SrSnZr$_2$O$_6$ (R3); DFT-PBEsol (remark: doubtful: two programs disagree under PBEsol); effective mass of electrons: 1.87 m_0